Calculated properties

N$_2$H$_4$* → NH$_2$NH* + H* on Mo(110) precovered with 1.1 C$_6$H$_6$/nm², A = 1.75 nm² by harmonic transition-state theory on rev-vdW-DF2 (remark: this method missed its lab check on clean surfaces' barriers; any barrier to entering the layer is left out) → log10 of the reactive sticking probability at 300 °C, assuming no blocking by the layer 0.0
β-Ga2O3 in C2/m, Ca on Ga's site next to Fe on Ga's site, in its lowest form at each charge by DFT-HSE06 (remark: the supercell may bias an open shell's anisotropy; not checked against measurements) → biaxial strain coefficient of the formation energy, (001) plane, tensile strain positive, charge state q = 0 -223 meV/%, slope of defect formation energy vs. axial tensile strain, uniaxial stress in the [100] direction, q = 0 -81 meV/%
HfZrO4 in Pc, Al on Zr's site next to interstitial H, net spin 1 μB at charge +1 and 0 μB at charge 0 by DD-r2SCAN (remark: the same atoms are lower as another defect; from an extrapolated curve; such values missed their lab check) → reorganisation energy λ for q = +1, starting at the q = 0 equilibrium geometry 1.29 eV, Huang–Rhys factor in charge state +1, starting from the geometry of charge state 0 36
Pca2₁ HfO$_2$ with 3.12% Be on cation sites, compensated by vacancies on 1.56% of O sites, ε = 0% (biaxial), (001) film, Hf$_{31}$BeO$_{63}$ SQS supercell, uniform P reversal, oxygen moving across the cation planes via a Pbcm structure by r2SCAN+rVV10 → mean anion shift relative to the cation sublattice 0.725 angstrom, effective charge of an anion over its travel -2.04 e
MoC (molybdenum monocarbide) in P-6m2, #187, vacancy-mediated migration of Pt, substitutional on the Mo site, paired with V_Mo by DFT-r2SCAN (remark: not checked against measurements) → impurity–vacancy binding energy (positive if attractive) 0.80 eV
short-circuited metal-ferroelectric-metal stack of orthorhombic Pca2_1 HfO$_2$(001) with VO$_2$-terminated SrVO$_3$(001) on both sides, film of 8 cation planes, cubic perovskite SrVO$_3$ strained to match the film, sharp interfaces with a single domain, polarization referenced to cubic fluorite by PBEsol on r2SCAN+rVV10 geometries (remark: not checked against measurements; the electrode is strained by up to 7.2%; an electrode reconstructed; sensitive to spin) → out-of-plane electric field E$_z$ inside the film (negative if antiparallel to P) 4.7 MV/cm
gaseous NFBr, name: bromofluoronitrogen by G0W0@ωB97X-D3(BJ)//ωB97X-D3(BJ) (remark: not checked against measurements) → binding energy of the occupied level numbered 13 from the HOMO, degenerate sets counted once 23.1 eV, binding energy of the occupied level numbered 14 from the HOMO, degenerate sets counted once 23.8 eV, binding energy of the occupied level numbered 15 from the HOMO, degenerate sets counted once 27.4 eV, binding energy of the occupied level numbered 16 from the HOMO, degenerate sets counted once 28.1 eV, binding energy of the occupied level numbered 17 from the HOMO, degenerate sets counted once 39.7 eV
hydroxylated (0001) slab of hexagonal La$_2$O$_3$ (OH coverage: 10.0 nm⁻²), surface O atom (bonded to H and 3 La, and to Zr of the adsorbate; donating an H bond to N; 0.1 Å below the adsorbate-free surface's top heavy atom) beside the adsorbed product of the step O-H* + Zr(NMe2)4 → O-Zr(NMe2)3* + HNMe2, θ = 0.83 nm⁻² by r2SCAN ΔSCF on r2SCAN+rVV10 geometries (remark: its lab check passed, but had no case like this; one of several forms of this termination; the surface is metastable, as it has a lower form; the substrate's O line converged slowly; the product may have lower forms; a little less sure, as it converged slowly) → XPS chemical shift of O 1s from the substrate component 2.06 eV, screening component of the substrate-referenced oxygen 1s binding-energy shift 1.08 eV
reconstructed α-cristobalite SiO$_2$(101) with NH$_2$, after adsorbing 3.7 HF per nm², removal of one surface atom as H2O(g), cell area 1.63 nm² by r2SCAN+rVV10 (remark: not checked against measurements; an upper bound; the surface is metastable, as it has a lower form) → removal energy of the most easily removed site found, with surface species providing any ligands 1.58 eV
wurtzite Al$_{0.67}$Sc$_{0.33}$N alloyed with Ca and Ti at 4.17% and 4.17% of the cation sites, respectively, 0 GPa, one Al$_{28}$Sc$_{16}$Ti$_2$Ca$_2$N$_{48}$ quasirandom supercell, lowest of the unconstrained ferroelectric switching paths found, 48 formula units by HSE06 on r2SCAN+rVV10 geometries → theoretical band gap E$_g$ (at the transition state) 2.21 eV
amorphous In-Zn oxide (In:Zn = 5:1), O atom (bonded to 1 In and 3 Zn; 3.04 Å from the defect) at an O vacancy (charge +2; the missing O was bonded to 2 In and 1 Zn; nearest metals Zn at 2.3 Å, In at 2.5 Å, In at 2.9 Å, Zn at 3.2 Å and In at 3.2 Å) by DFT-r2SCAN (remark: such values missed their lab check; a learned potential made the glass) → ¹⁷O quadrupole coupling C_Q (eQV_zz/h) -3.12 MHz, electric-field-gradient (EFG) asymmetry η 0.81
amorphous In-Ga oxide (In:Ga = 1:2), Ga atom (neighbours O at 1.83, 1.83, 1.87, 1.97 and 2.32 Å; nearest metal Ga at 2.93 Å), defect-free, quenched sample 6 by LAK ΔSCF on r2SCAN geometries (remark: not checked against measurements; a learned potential made the glass) → XPS chemical shift ΔE$_b$ of the Ga 2p level relative to its mean in the defect-free film 0.11 eV
HCO(ads) → CO(ads) + H(ads) on Al-terminated D023-ZrAl$_3$(110) by rev-vdW-DF2 (remark: this method missed its lab check; the barrier may be too low, as DFT didn't follow the whole path) → activation energy from the adsorbed reactant 1.15 eV
monoclinic zirconia in P2$_1$/c, #14, Si-for-Zr substitution, 1 x 10^20 uncharged defects per cm³, silicon relaxed away from the ideal site by r2SCAN + T-matrix and Boltzmann transport (remark: this method missed its lab check; the host's anharmonic force constants fit less well than usual) → mean phonon-defect scattering rate at 1.5 THz (force-constant perturbation only) 4.4 ns⁻¹, mean phonon-defect scattering rate at 2 THz (force-constant perturbation only) 19 ns⁻¹, mean phonon-defect scattering rate at 3 THz (force-constant perturbation only) 150 ns⁻¹, mean phonon-defect scattering rate at 4 THz (force-constant perturbation only) 140 ns⁻¹, mean phonon-defect scattering rate at 6 THz (force-constant perturbation only) 160 ns⁻¹, mean phonon-defect scattering rate at 8 THz (force-constant perturbation only) 190 ns⁻¹
MoN in Pnma, La migration by the vacancy mechanism, on Mo's site, paired with a vacancy of Mo, axes b < c < a, rich limits set by the pure elements or spontaneous vacancies, ignoring other compounds by optB86b-vdW on r2SCAN geometries (remark: the same calculation in r2SCAN missed its lab check; the perfect host can distort, which makes this less sure; a structure wasn't relaxed in its final electronic state; diffusion in real samples may be far faster) → Q with thermal equilibrium vacancies (Mo-rich limit) 3.10 eV, Q with thermal equilibrium vacancies (N-rich limit) 2.02 eV
product complex of the gas-phase protolysis Mo((CH3)3CN)2(N(CH3)2)2 + CH3OH → Mo((CH3)3CN)2(N(CH3)2)(CH3O) + HN(CH3)2, multiplicity: singlet by ωB97X-D3(BJ) → Mo-N bond length (bond that breaks during the reaction) 2.48 angstrom, Mayer bond order (MBO) of the Mo–N bond cleaved during the reaction 0.33, H-O bond length (bond that breaks during the reaction) 3.54 angstrom, Mayer bond order (MBO) of the H–O bond cleaved during the reaction 0.00, Mo-O bond distance (bond that forms during the reaction) 1.95 angstrom, Mayer bond order (MBO) of the Mo–O bond created during the reaction 0.78